Formula	Symmetry	Case	Functional	Remark	Result
RuO₃ on O-precovered Ru(0001) (9.8 O/nm²)	-	surface cell area 1.02 nm²	rev-vdW-DF2	-	total net Bader charge summed over the adsorbate atoms -0.92 e; ΔΦ_ads -0.12 eV; highest unscaled harmonic adsorbate frequency ω_max 726 cm-1
Al₃Zr₄	P6/mmm, No. 191	-	r2SCAN + Boltzmann transport	this method missed its lab check	electron mean free path in the a direction at 295 K, as the ρλ product over the electron-phonon resistivity 7.31 nm; electron mean free path in the c direction at 295 K, as the ρλ product over the electron-phonon resistivity 8.20 nm; current-weighted electron mean free path along the a axis at 295 K 8.31 nm; current-weighted electron mean free path along the c axis at 295 K 8.71 nm
[RuF₂(OH)₃(H₂O)]2− in water	-	six-coordinate octahedral, total spin 1/2	B3LYP-D4/C-PCM with 12 explicit outer waters	-	⟨d(Ru–F)⟩ 2.072 Å; mean bond length ⟨Ru–OH⟩ 2.017 Å; average Ru–Ow bond distance 2.179 Å; nHB donated to outer-shell waters 5; H-bond count with outer waters (solute as acceptor) 11
Sc–Br pair (neutral atoms, isolated)	-	lowest-energy state found, with respect to the isolated atoms	scalar-relativistic PBE0	not checked against measurements	interaction energy at a separation of 2 Å -2.441 eV; interaction energy at a separation of 2.2 Å -3.718 eV
In-site As in free-standing InSe single layer	-	-	rev-vdW-DF2	its spin or shape changed in this method; not checked against measurements	neutral-defect formation energy with μ_As and μ_In from solid As and solid In 1.82 eV
wurtzite Al₀.₇₅Sc₀.₂₅N with substitutional Be on 12.5% of cations, charge-compensated by N vacancies on 4.17% of the N sublattice	-	no applied stress, one SQS realization with cell contents Al₃₀Sc₁₂Be₆N₄₆, uniformly poled (one domain)	DFT (LDA)	not checked against measurements; functionals disagree widely	piezoelectric constant e33 2.58 C/m2
gaseous RhClBr2⁺	-	quartet, cation of: dibromochlororhodium	ωB97X-D3(BJ)	a ground state's spin is unsure; the ion may have a lower form	Hirshfeld charge of the rhodium atom 0.55 e; Hirshfeld charge of the chlorine atom 0.04 e; algebraically smallest Hirshfeld charge of an individual bromine atom 0.16 e; highest Hirshfeld charge on any Br atom 0.25 e; Hirshfeld spin on Rh 1.59; Hirshfeld spin on Cl 0.40
doubly H-occupied O vacancy in amorphous indium gallium zinc oxide (In:Ga:Zn = 1:4:1)	-	site average, EF at the conduction-band edge, referenced to ½O₂ and ½H₂	DFT (r2SCAN)	a learned potential made the glass; not checked against measurements	defect formation energy, q = +2 3.35 eV; defect formation energy, q = 0 4.12 eV
4H-SiC	P63mc	interstitial C, 4H polytype, charge 0, spin 1, about Cs symmetry	PBEsol on HSE06 geometries	such values missed their lab check; not corrected for spin contamination; values under 150 MHz may be the supercell's	spin-spin contribution to the zero-field splitting D 2235 MHz; spin-spin ZFS parameter abs(ESS) 55 MHz
P42/nmc-phase Hf₀.₅Zr₀.₅O₂ whose cation sites are 12.5% Gd and whose O sites are 3.12% vacant, the vacancies compensating the dopant	-	zero stress, one Hf₁₄Zr₁₄Gd₄O₆₂ special quasirandom structure (SQS)	DFT (r2SCAN)	not checked against measurements; the tetragonal cell is distorted, and is tetragonal only on average; nearer to cubic than to tetragonal	smallest pseudocubic lattice constant 5.136 Å; median of the three pseudocubic lattice parameters 5.150 Å; max(apc, bpc, cpc) 5.155 Å
perovskite SrTiO₃ with 1 Ti replaced by Al and 1 O by F in a supercell of 4 formula units	-	most stable configuration found, fully relaxed cell, P4 symmetry	HSE06 on r2SCAN+rVV10 geometries	not checked against measurements	computed Eg 3.15 eV
the reaction SiH2N(C(CH3)(NCH3))(CH3)* → Me-amd* + SiH2* on Si-terminated CoSi2(111)	-	Me-amd: N,N'-dimethylacetamidinate	harmonic transition-state theory on rev-vdW-DF2	this method missed its lab check on barriers	log10 k_fwd (s⁻¹) at 200 °C 4.7; log10 k_fwd (s⁻¹) at 300 °C 6.1; log10 k_fwd (s⁻¹) at 400 °C 7.0; log10(k_rev/s⁻¹) at 300 °C, per site at unit coverages 7.6
amorphous oxide with a metal composition of In:Ga:Zn = 1:1:4	-	Zn atom (bonded to 5 O; 3.64 Å from the defect) at an O vacancy holding one H (charge -1; as H on metal; the missing O was bonded to 4 Zn; nearest metals Zn at 1.9 Å, Zn at 2.1 Å, Zn at 2.1 Å, Zn at 2.8 Å and Zn at 3.0 Å)	DFT (r2SCAN)	not checked against measurements; a learned potential made the glass; it may ionize in a larger cell; metals trap two of the electrons, and in HSE06 such forms are almost never as stable as charge +1; without the cell's charged background, about 0.2 eV higher per unit of positive charge; with the core hole its sign may differ	initial-state Zn 1s core-level binding energy shift relative to the Zn average in the defect-free film 0.23 eV; initial-state contribution to the Zn 1s binding energy shift, referenced to the same atom with no defect present 0.05 eV
P42/nmc-phase ZrO₂ whose cation sites are 3.12% Mg and whose O sites are 1.56% vacant, the vacancies compensating the dopant	-	on a (001) polar-phase template at -2% epitaxial strain, in its own energetically favored orientation, one Zr₃₁MgO₆₃ quasirandom configuration	r2SCAN+rVV10	-	effective coordination number of Mg 5.5; average bond length of Mg 2.106 Å; effective coordination number of Zr 6.9; average bond length of Zr 2.149 Å; effective coordination number of O 3.5; average bond length of O 2.148 Å
bixbyite indium oxide	Ia3̄, No. 206	vanadium at the In position, indium site having 6 oxygen neighbours, mean distance 2.19 Å, excess of spin-up over spin-down worth 0 μB at charge +2 and 1 μB at charge +1	DFT (r2SCAN)	such values missed their lab check	Franck–Condon energy EFC in final charge state +2, from the ground-state geometry of initial charge state +1 0.81 eV; dimensionless Huang–Rhys coupling constant S for the defect relaxing in charge state +2 from its charge +1 geometry 19; effective phonon energy ħΩ in charge state +2, along the +2/+1 configuration coordinate 37 meV; effective phonon energy ħΩ in charge state +1, along the +2/+1 configuration coordinate 36 meV
amorphous SiO₂ with 4.1 OH/nm²	-	tricarbonyl(trimethylenemethane)ruthenium adsorbed on a full inhibitor layer of CF3COOH (bound by CF3COOH + OH* → C2O2F3* + H2O; 3.4 per nm²), 1.45 nm² supercell	optB88-vdW//r2SCAN+rVV10	not checked against measurements; one patch of a glass that a learned potential made; the slab has a lower form	ΔE_ads for the molecularly adsorbed state (negative = stable) -0.77 eV
the reaction CH3NHCH* → CH3NHC* + H* on Ir(111)	-	-	optB88-vdW//rev-vdW-DF2	not checked against measurements	reaction energy E_rxn, non-interacting separate adsorbates -0.22 eV
Al(CH₃)BrCl* dissociation to AlBrCl* + CH₃* on Al₃Ti(110)-Al	-	-	rev-vdW-DF2	-	Al–C distance in the transition state, breaking bond 2.60 Å; TS imaginary mode frequency with a frozen slab (absolute value) 71 cm-1; net QTAIM charge on the adsorbate in the transition state -1.31 e; ΔZPE‡ (forward) -0.01 eV
bare Si(100), with buckled dimers (p(2×2))	-	etch step CF4(g) → CF3 (on 1 Si) + F (on 1 Si) (CF4 breaking its C-F bond), 1.18 nm² cell	transition-state theory on rev-vdW-DF2//r2SCAN+rVV10	not checked against measurements; a lower path may exist	log10 of the rate in s⁻¹ at which a free site reacts over the barrier with the gas at 1 Torr, 25 °C -12.4; log10 of the rate in s⁻¹ at which a free site reacts over the barrier with the gas at 1 Torr, 250 °C -5.8; log10 of the rate in s⁻¹ at which a free site reacts over the barrier with the gas at 1 Torr, 600 °C -2.0; log10 of the first-order rate constant in s⁻¹ for reaction of the adsorbed reactant at 25 °C -4.8; log10 of the first-order rate constant in s⁻¹ for reaction of the adsorbed reactant at 250 °C 2.6
SiH3(NMe2) adsorbed on bare Pt(111)	-	coverage 0.94 per nm², reacted: split into SiC2H6N (on Pt) and 3 × H (on Pt), 3 Si-H bonds opened	vdW-DF2	the same calculation in r2SCAN+rVV10 missed its lab check	adsorption energy with surface reaction, referenced to the gas-phase molecule (exothermic negative) -2.46 eV
InGaZnO₄ (IGZO)	P2/m, No. 10	Re at the Ga position, cation-ordered structure, total magnetic moment 1 μB for q = +3 and 2 μB for q = +2	DD-r2SCAN + one-dimensional multiphonon theory with HSE06 coupling	from an extrapolated curve; other routes probably dominate; depends on where the coupling is taken; such values missed their lab check badly, and real capture can be far faster	electron capture cross-section σn at 300 K via direct multiphonon emission, defect charge q = +3 before capture 3.5e-21 cm²
gaseous TaCl5(SMe2)	-	name: pentachloro(dimethyl sulfide)tantalum	ωB97M-V without VV10//ωB97X-D3(BJ)	-	dipole moment μ 4.78 D
bilayer of PtSSe (S-Pt-Se from the bottom) on H-MoTe2 sliding from AbA BaC to AbA CbA stacking	-	site order bottom to top, uppercase = anion, coherently strained layers	r2SCAN+rVV10	not checked against measurements	binding energy between AbA BaC-stacked layers 20.88 meV/Å^2; energy barrier for sliding out of AbA BaC stacking 23.97 meV per unit cell; interlayer slip barrier per unit area from the AbA BaC-stacked structure 2.171 meV/Å^2; sliding barrier (out of AbA CbA stacking) 16.11 meV per unit cell; peak shear stress τ_peak for interlayer slip from AbA BaC stacking 470 MPa
gaseous PtOBr2	-	name: dibromooxoplatinum	CCSD(T)//ωB97X-D3(BJ)	not checked against measurements; a ground state's spin is unsure; lacks the spin-orbit correction	ionisation energy (vertical) 9.92 eV
substrate-free 1L 2H-WTe₂ with one H adatom	-	-	rev-vdW-DF2	the same atoms are lower as another defect; not checked against measurements	uncharged-defect formation energy (μ from H₂ gas) 1.68 eV
amorphous organosilicate dielectric (SiCOH) averaging 0.67 methyl groups per silicon atom (simulated as Si₂₇C₁₈O₄₅H₅₄)	-	one H2O molecule	PBE0-D3(BJ) on r2SCAN+rVV10 geometries	not checked against measurements; the glass is a bond-switching model; in some cells a lower path may be missing, or the top is approximate, as no saddle converged	median of ETS − E_gas for permeation over 5 cells (TS: highest point of the easiest path through the glass, gas: free-gas reference state) -0.07 eV; median of ETS − E_min for diffusion over 5 cells (TS: highest point of the easiest path through the glass, min: lowest-energy site) 0.33 eV
freestanding ZrO₂ membrane with (101) faces and 8 cation layers, derived from the polar oIII polymorph (Pca2_1)	-	bulk polarization along c, both surfaces with 1 HCl adsorbed apiece per 37 Å² cell, surface polarity assigned as cleaved	r2SCAN+rVV10	not checked against measurements	energy of the uncleaved crystal above the bulk monoclinic phase (space group P21/c) 34.8 meV per cation
the reaction SiI3OC(CH3)(CHC(CH3)(O))* → acac* + SiI3* on Co/Si-terminated CoSi(100)	-	acac: acetylacetonate	harmonic transition-state theory on rev-vdW-DF2	this method missed its lab check on barriers; only an estimate, as no saddle converged; further bonds break past the saddle	log10(k_rev/s⁻¹) at 300 °C, per site at unit coverages -2.7; log10 of the reaction probability per incident gas molecule at 300 °C 0.0
amorphous oxide with a metal composition of In:Ga:Zn = 2:1:3	-	O atom (bonded to 2 In and 1 Ga; 3.80 Å from the defect) at an O vacancy (charge +2; the missing O was bonded to 1 In, 1 Ga and 2 Zn; nearest metals Zn at 2.1 Å, Zn at 2.2 Å, In at 2.4 Å, Ga at 2.5 Å and In at 3.0 Å)	DFT (r2SCAN)	such values missed their lab check; a learned potential made the glass	C_Q(¹⁷O) 5.03 MHz; electric-field-gradient (EFG) asymmetry η 0.56
the gas-phase dissociative electron attachment e⁻ + Mg(OH)(OEt) → Mg(OEt) + OH⁻	-	-	CCSD(T)//ωB97X-D3(BJ)	not checked against measurements	thermodynamic energy threshold E_thr at 0 K 2.93 eV
the reaction AlH2Cl* → AlH2* + Cl* on Al-terminated θ-CuAl2(001)	-	-	optB88-vdW//rev-vdW-DF2	this method puts whole depositions too far uphill	reaction energy E_rxn, non-interacting separate adsorbates -0.03 eV
otherwise clean Si₀.₅Ge₀.₅(001)(2×1) of an unrelaxed epilayer lattice-locked to silicon, −2.0% biaxial strain	-	reaction SiCl3* → SiCl2* + Cl* (decomposition of an adsorbed fragment; the group's Cl moves to a surface Si atom that is two bonds from its site, and its Si atom bonds to a surface Ge atom that is two bonds from its site) at the two atoms of one dimer (Si-SiCl3 and Si-Cl), 2.36 nm² surface cell	HSE06-D3(BJ)//r2SCAN+rVV10	r2SCAN+rVV10 missed its lab check on barriers; a state with two lone dangling bonds may have a lower, spin-polarized form; one random arrangement of the alloy; the reference surface relaxed to a lower form	energy barrier 0.73 eV; reverse activation barrier Ea(rev) 0.78 eV